{"formula": "C₁₂H₄N₂S₂", "sg": "P1̄", "xc": "r²SCAN+rVV10 shifted to the HSE06 gap", "refractive index in the long-wavelength limit": 2.18, "electronic dielectric constant": 4.76, "real part of the complex refractive index at 589 nm": 2.43, "zero-frequency electronic birefringence Δn(0)": 0.866, "birefringence at a wavelength of 589 nm": 1.337, "energy at which direct absorption first reaches 1 per micrometre [eV]": 1.08}
{"formula": "K₂CdZr(C₂O₄)₄·8H₂O", "sg": "I4̄", "xc": "r²SCAN+rVV10 shifted to the HSE06 gap", "refractive index in the long-wavelength limit": 1.58, "electronic dielectric constant": 2.51, "real part of the complex refractive index at 589 nm": 1.60, "zero-frequency electronic birefringence Δn(0)": 0.011, "birefringence at a wavelength of 589 nm": 0.015, "Abbe number": 48}
{"formula": "Ba3SnAs4", "sg": "Pnma", "xc": "r²SCAN+rVV10 shifted to the HSE06 gap", "refractive index in the long-wavelength limit": 3.50, "electronic dielectric constant": 12.2, "real part of the complex refractive index at 589 nm": 3.45, "zero-frequency electronic birefringence Δn(0)": 0.656, "birefringence at a wavelength of 589 nm": 1.379, "energy at which direct absorption first reaches 1 per micrometre [eV]": 1.22}
{"formula": "Re2P5", "sg": "P-1", "xc": "r²SCAN shifted to the HSE06 gap", "refractive index in the long-wavelength limit": 3.91, "electronic dielectric constant": 15.3, "real part of the complex refractive index at 589 nm": 4.55, "zero-frequency electronic birefringence Δn(0)": 0.159, "birefringence at a wavelength of 589 nm": 0.230, "energy at which direct absorption first reaches 1 per micrometre [eV]": 1.56}